Simulation summary

| Compound | Space group | Case | Functional | Result | measured |
|---|---|---|---|---|---|
| HfZrP | Pnma | - | r2SCAN | density ρ 9.03 g/cc; E$_{compound}$ − E$_{competing}$ phases 12 meV/atom; cohesive energy 6.29 eV per atom; total DOS at the Fermi energy 0.59 per eV per atom | - |
| Ag$_7$MgZn$_4$ | P-1 | - | r2SCAN | density ρ 8.86 g/cc; E$_{compound}$ − E$_{competing}$ phases 21 meV/atom; cohesive energy 2.36 eV per atom; total DOS at the Fermi energy 0.24 per eV per atom | - |
| Pd7Ga3 | C2/m | - | r2SCAN | density ρ 10.80 g/cc; E$_{compound}$ − E$_{competing}$ phases 1 meV/atom; cohesive energy 4.30 eV per atom; total DOS at the Fermi energy 0.28 per eV per atom | - |
| LiNiO$_4$Sn | Imma | - | r2SCAN+U | density ρ 5.36 g/cc; E$_{compound}$ − E$_{competing}$ phases 40 meV/atom | - |
| MoSeTe | P-3m1 | - | r2SCAN+D4 | density ρ 7.20 g/cc; E$_{compound}$ − E$_{competing}$ phases 29 meV/atom | - |
| Ni$_7$Si | Fm-3m | - | r2SCAN | density ρ 8.68 g/cc; E$_{compound}$ − E$_{competing}$ phases 20 meV/atom; cohesive energy 4.85 eV per atom; total DOS at the Fermi energy 0.85 per eV per atom | - |
| Ba6Sn2O | P21/c | - | r2SCAN+rVV10 | density ρ 5.11 g/cc; E$_{compound}$ − E$_{competing}$ phases 75 meV/atom; cohesive energy 3.69 eV per atom; total DOS at the Fermi energy 0.25 per eV per atom | - |
| CdHg$_2$S$_4$Zn | I-42m | - | r2SCAN | density ρ 6.11 g/cc; E$_{compound}$ − E$_{competing}$ phases 25 meV/atom; cohesive energy 2.44 eV per atom | - |
| Hf5TaN6 | C2/m | - | r2SCAN | density ρ 14.03 g/cc; E$_{compound}$ − E$_{competing}$ phases 88 meV/atom; cohesive energy 7.45 eV per atom; total DOS at the Fermi energy 0.31 per eV per atom | - |
| Rb3InSb2 | Ibam | - | r2SCAN+rVV10 | density ρ 4.01 g/cc; E$_{compound}$ − E$_{competing}$ phases -3 meV/atom; cohesive energy 2.35 eV per atom | - |
| barium manganese niobate | P-3m1 | - | r2SCAN | density ρ 6.29 g/cc; E$_{compound}$ − E$_{competing}$ phases -46 meV/atom; cohesive energy 6.26 eV per atom | density = 6.337 g/cm³ (perovskite, theoretical density from lattice constants) |
| CaCr$_2$Mg$_{28}$O$_{32}$Pd | Fmm2 | - | HSE06 | density ρ 3.89 g/cc; E$_{compound}$ − E$_{competing}$ phases 93 meV/atom | - |
| Cu$_{12}$Ga$_3$Ge | P4/mmm | - | r2SCAN | density ρ 8.89 g/cc; E$_{compound}$ − E$_{competing}$ phases 20 meV/atom; cohesive energy 3.76 eV per atom; total DOS at the Fermi energy 0.29 per eV per atom | - |
| ClCu$_{64}$ | Fm-3m | spin polarization neglected | r2SCAN | density ρ 8.96 g/cc; cohesive energy 3.79 eV per atom; total DOS at the Fermi energy 0.271 per eV per atom | - |
| pyrochlore Hf$_2$Ho$_2$O$_7$ | - | - | r2SCAN | density ρ 9.40 g/cc; E$_{compound}$ − E$_{competing}$ phases 48 meV/atom | - |
| Cs3(O2)2 | Fdd2 | - | r2SCAN+rVV10 | density ρ 4.68 g/cc; E$_{compound}$ − E$_{competing}$ phases 6 meV/atom; cohesive energy 3.10 eV per atom | - |
| B$_4$Co$_5$Y$_2$ | Fmmm | - | r2SCAN | density ρ 6.96 g/cc; E$_{compound}$ − E$_{competing}$ phases 24 meV/atom; cohesive energy 5.60 eV per atom; total DOS at the Fermi energy 0.29 per eV per atom | - |
| thorium digermanide | Cmmm | - | r2SCAN | density ρ 8.88 g/cc; E$_{compound}$ − E$_{competing}$ phases -50 meV/atom; cohesive energy 5.24 eV per atom; total DOS at the Fermi energy 0.32 per eV per atom | ThGe2 (ZrSi2 type, Cmcm): density = 8.64 g/cm³ (pycnometry) |
| AsCaPPd$_2$ | I4/mmm | - | r2SCAN | density ρ 6.61 g/cc; E$_{compound}$ − E$_{competing}$ phases 48 meV/atom; cohesive energy 4.13 eV per atom; total DOS at the Fermi energy 0.39 per eV per atom | - |
| Cd$_3$RuSe$_{16}$Zn$_{12}$ | I-42m | - | r2SCAN | density ρ 5.42 g/cc; E$_{compound}$ − E$_{competing}$ phases 87 meV/atom; cohesive energy 2.83 eV per atom | - |
| Ca$_4$RhSn | C2/c | - | r2SCAN+rVV10 | density ρ 3.59 g/cc; E$_{compound}$ − E$_{competing}$ phases 41 meV/atom; cohesive energy 3.53 eV per atom; total DOS at the Fermi energy 0.56 per eV per atom | - |
| titanium monosilicide | P6$_3$/mmc | - | r2SCAN | density ρ 3.80 g/cc; cohesive energy 5.12 eV per atom; total DOS at the Fermi energy 0.313 per eV per atom | TiSi (orthorhombic, Pnma): density = 4.24 g/cm³ |
| Ge2Se3 | R-3m | - | r2SCAN | density ρ 5.53 g/cc; E$_{compound}$ − E$_{competing}$ phases 109 meV/atom; cohesive energy 3.24 eV per atom; total DOS at the Fermi energy 0.47 per eV per atom | - |
| Al$_{14}$Mg$_3$O$_{24}$ | Cm | - | r2SCAN | density ρ 3.61 g/cc; E$_{compound}$ − E$_{competing}$ phases 21 meV/atom; cohesive energy 6.27 eV per atom | - |
| Cu$_9$Ni$_2$Y$_3$ | Immm | - | r2SCAN | density ρ 7.48 g/cc; E$_{compound}$ − E$_{competing}$ phases 44 meV/atom; cohesive energy 4.24 eV per atom; total DOS at the Fermi energy 0.46 per eV per atom | - |
| AlLa$_6$Mg$_{22}$ | Fm-3m | - | r2SCAN | density ρ 2.94 g/cc; cohesive energy 2.33 eV per atom; total DOS at the Fermi energy 0.728 per eV per atom | - |
| Co4AlGe3 | R3 | - | r2SCAN | density ρ 8.22 g/cc; E$_{compound}$ − E$_{competing}$ phases 54 meV/atom; cohesive energy 4.43 eV per atom; total DOS at the Fermi energy 0.20 per eV per atom | - |
| TiMoAs2 | Pmc21 | - | r2SCAN | density ρ 7.30 g/cc; E$_{compound}$ − E$_{competing}$ phases 25 meV/atom; cohesive energy 4.67 eV per atom; total DOS at the Fermi energy 0.36 per eV per atom | - |
| Sr2Pt3In4 | P-62m | - | r2SCAN | density ρ 9.49 g/cc; E$_{compound}$ − E$_{competing}$ phases -8 meV/atom; cohesive energy 4.18 eV per atom; total DOS at the Fermi energy 0.42 per eV per atom | - |
| AlCa$_{10}$O$_{50}$Si$_{10}$TaTi$_8$ | P-1 | - | r2SCAN+U | density ρ 3.74 g/cc; E$_{compound}$ − E$_{competing}$ phases 1 meV/atom | - |
| Mo$_2$Nb$_3$Ti$_4$ | P-1 | - | PBEsol | density ρ 7.45 g/cc; E$_{compound}$ − E$_{competing}$ phases 26 meV/atom; total DOS at the Fermi energy 1.34 per eV per atom | - |
| InLu$_7$O$_{32}$Ta$_8$ | C2 | - | r2SCANh | density ρ 9.38 g/cc; E$_{compound}$ − E$_{competing}$ phases 5 meV/atom | - |